Computed values

[r²SCAN-D4//PBE0-D3(BJ)] gas-phase reaction HfCp2Cl2 + HF → HfCp2FCl + HCl (remark: not checked against measurements; the barrier from the reactants' complex may be much higher): one-step activation enthalpy at 298 K relative to the separated reactants = 9.0 kJ mol⁻¹
[PBE0-D3(BJ)//ωB97X-D3(BJ)] protolytic ligand substitution of TaF5(g) with (CH3)3CNH2(g) that produces Ta((CH3)3CNH)F4(g) and releases HF(g) (remark: the same calculation in ωB97M-V missed its lab check on activation energies; the saddle lies below the separated products): singlet TS enthalpy relative to isolated reactants (T = 298 K) = 39.9 kJ mol⁻¹
[PBE0-D3(BJ)] gas-phase reaction Pt(CH3)2(cod) → Pt(cyclo[CH2CH2CHCHCH2CHCHCH])(CH3) + CH4, cod: 1,5-cyclooctadiene (remark: the same calculation in ωB97M-V missed its lab check on main-group barriers; a bond opens before this saddle, over an unknown barrier): ΔH‡_298 (single step) = 219.7 kJ mol⁻¹, activation entropy ΔS‡ at 298 K, 1 bar, one step = 17 J/(mol K)
[PBE0-D3(BJ)] the gas-phase reaction InH2Br → InH + HBr (remark: not checked against measurements): ΔH^‡(298 K), single step = 163.3 kJ mol⁻¹, ΔS^‡ for one step at 298 K, 1 bar = 8 J/(mol K)
[r²SCAN-D4//PBE0-D3(BJ)] gas-phase reaction Zn(C2H5)I → ZnHI + C2H4 (remark: the same calculation in ωB97M-V missed its lab check on main-group barriers): ΔH‡_298 (single step) = 193.0 kJ mol⁻¹
[PBE0-D3(BJ)] the gas-phase reaction Hf(NMe2)3(NEtMe) → Hf(NHMe)(NMe2)3 + C2H4 (remark: not checked against measurements): ΔH^‡(298 K), single step = 270.6 kJ mol⁻¹, ΔS^‡ for one step at 298 K, 1 bar = -1 J/(mol K)
[ωB97M(2)//ωB97M-V] the gas-phase reaction SiI(CH3)3 → Si(CH2)(CH3)2 + HI (remark: the same calculation in ωB97M-V missed its lab check on main-group barriers; the saddle lies below the separated products): ΔH‡_298 (single step) = 295.7 kJ mol⁻¹
[r²SCAN-D4//PBE0-D3(BJ)] gas-phase reaction BMe2(NEt2) → BHMe2 + EtN=CHMe (remark: not checked against measurements): ΔH^‡(298 K), single step = 220.3 kJ mol⁻¹
[ωB97M-V//ωB97X-D3(BJ) (ωB97X-V for some structures)] gas-phase reaction Ru(C6H6) + C6H5OH → RuH(OC6H5)(C6H6), second reactant: a molecular model of a phenolic hydroxyl; surface modeled: an oxidised carbon mask, or a resist (remark: not checked against measurements; another of the model's groups binds in the highest saddle, which may lie too low): enthalpic barrier at 298 K from infinitely separated reactants along the triplet reaction path = 21.1 kJ mol⁻¹
[r²SCAN-D4//PBE0-D3(BJ)] gas-phase reaction TaEt5 + NH3 → TaEt4(NH2) + C2H6 (remark: not checked against measurements; the barrier from the reactants' complex may be much higher): one-step activation enthalpy at 298 K relative to the separated reactants = 29.5 kJ mol⁻¹
[ωB97M-V//PBE0-D3(BJ)] gas-phase reaction TiCl3(NMe2) → TiHCl3 + MeN=CH2 (remark: not checked against measurements; the saddle lies below the separated products): ΔH^‡(298 K), single step = 208.0 kJ mol⁻¹, Gibbs activation energy of the one-step reaction at 298 K and 1 bar = 210 kJ mol⁻¹, Gibbs activation energy of the one-step reaction at 500 K and 1 bar = 211 kJ mol⁻¹, Gibbs activation energy of the one-step reaction at 700 K and 1 bar = 212 kJ mol⁻¹
[r²SCAN-D4//ωB97X-D3(BJ)] gas-phase silylation Mo((CH3)3CN)2(N(CH3)2)2 + Si2H6 → Mo((CH3)3CN)2(N(CH3)2)(SiH3) + SiH3N(CH3)2 (remark: not checked against measurements): singlet TS enthalpy relative to isolated reactants (T = 298 K) = 67.5 kJ mol⁻¹
[RPBE//PBE0-D3(BJ)] gas-phase reaction SiI3OC(CH3)(CHC(CH3)(O)) → CH3C(O)CHCCH2 + SiI3OH (remark: the same calculation in ωB97M-V missed its lab check on main-group barriers): ΔH‡_298 (single step) = 244.4 kJ mol⁻¹
[r²SCAN-D4//ωB97X-D3(BJ)] gas-phase silylation reaction GeCl4 + SiH4 → GeCl3SiH3 + HCl (remark: not checked against measurements): singlet TS enthalpy relative to isolated reactants (T = 298 K) = 214.2 kJ mol⁻¹
[r²SCAN-D4//ωB97X-D3(BJ)] the gas-phase protolysis TiI4 + HCl → TiClI3 + HI (remark: the same calculation in ωB97M-V missed its lab check on activation energies): singlet TS enthalpy relative to isolated reactants (T = 298 K) = 41.9 kJ mol⁻¹
[ωB97M-V//PBE0-D3(BJ)] gas-phase reaction Hf(nPr)Cl3 → HfHCl3 + propene (remark: not checked against measurements; the saddle lies below the separated products): ΔH^‡(298 K), single step = 113.2 kJ mol⁻¹, Gibbs activation energy of the one-step reaction at 298 K and 1 bar = 117 kJ mol⁻¹, Gibbs activation energy of the one-step reaction at 500 K and 1 bar = 118 kJ mol⁻¹, Gibbs activation energy of the one-step reaction at 700 K and 1 bar = 119 kJ mol⁻¹
[CCSD(T)//PBE0-D3(BJ)] gas-phase reaction Rh(MeCp)(chd) + H2 → RhH(chd) + MeCpH, chd: 1,3-cyclohexadiene (remark: not checked against measurements; the saddle lies below the separated products; oxidative addition wasn't searched): one-step activation enthalpy at 298 K relative to the separated reactants = 182.6 kJ mol⁻¹
[ωB97M-V//PBE0-D3(BJ)] gas-phase reaction In(NiPr2)3 → In(NHiPr)(NiPr2)2 + propene (remark: not checked against measurements): ΔH^‡(298 K), single step = 246.3 kJ mol⁻¹, Gibbs activation energy of the one-step reaction at 298 K and 1 bar = 247 kJ mol⁻¹, Gibbs activation energy of the one-step reaction at 500 K and 1 bar = 247 kJ mol⁻¹, Gibbs activation energy of the one-step reaction at 700 K and 1 bar = 247 kJ mol⁻¹
[ωB97M-V//ωB97X-D3(BJ)] the gas-phase reaction HF + SiH(NH2)3 → H2 + SiF(NH2)3, second reactant: a molecular model of a hydride on nitride; surface modeled: silicon nitride (remark: not checked against measurements): singlet TS enthalpy relative to isolated reactants (T = 298 K) = 76.1 kJ mol⁻¹
[ωB97M(2)//PBE0-D3(BJ)] gas-phase reaction Si(NEtMe)(OMe)3 → Si(NHMe)(OMe)3 + C2H4 (remark: not checked against measurements): ΔH^‡(298 K), single step = 287.4 kJ mol⁻¹
[r²SCAN-D4//PBE0-D3(BJ)] gas-phase reaction InH2(SiMe3) → InH + SiHMe3 (remark: not checked against measurements): ΔH^‡(298 K), single step = 112.6 kJ mol⁻¹
[PBE0-D3(BJ)//ωB97X-D3(BJ)] gas-phase reaction WCl5 + Si(OH)(CH3)(OSiH3)2 → W(OSi(CH3)(OSiH3)2)Cl4 + HCl, second reactant: a molecular model of a silanol beside a methyl; surface modeled: a low-k organosilicate (remark: not checked against measurements; strong spin-orbit coupling is left out): enthalpy barrier at 298 K with respect to the free reactants on the doublet potential energy surface = -27.2 kJ mol⁻¹
[PBE0-D3(BJ)//ωB97X-D3(BJ)] gas-phase silylation MoH2Cp2 + SiH4 → MoH2(SiH3)Cp + CpH (remark: not checked against measurements; the saddle lies below the separated products; part of the path wasn't followed, so the barrier may be higher): singlet TS enthalpy relative to isolated reactants (T = 298 K) = 150.3 kJ mol⁻¹
[rev-vdW-DF2//PBE0-D3(BJ)] gas-phase reaction cyclo[C(CH2CH3)(SiI3)CHCHCHCH] → cyclo[C(CHCH3)CHCHCHCH] + SiHI3 (remark: the same calculation in ωB97M-V missed its lab check on main-group barriers): ΔH‡_298 (single step) = 253.1 kJ mol⁻¹